Calculated properties

- GeSi5N8 [I-4], neutral N vacancy (next to 1 Ge and 2 Si), 28-atom cell: DFT-LDA calculated largest E_g near the Fermi energy 1.269 eV, calculated energy gap between occupied and unoccupied states 0.027 eV
- zinc-blende InP [F-43m], (110) surface, 12.5 Å film: GGA-PBEsol specific surface energy 0.70 J/m2 [observed: surface energy = 0.86 J/m² ((110) face, fracture surface energy)]
- Ba3Mn2O8 [R-3m, rhombohedral], neutral Ba monovacancy (VBa) (6-fold site), calculated in a cell of 26 atoms: r2SCAN meta-GGA total magnetic moment per cell 6 Bohr magnetons, maximum spin magnetic moment on a single atom 1.635 Bohr magnetons
- Al5P3As2 [R3m], neutral P-on-As antisite (site 2 of 2), 30-atom cell: GGA-PBEsol average displacement of first-nearest-neighbor atoms away from the defect site -0.062 Å, maximum atomic displacement in the host lattice 0.064 Å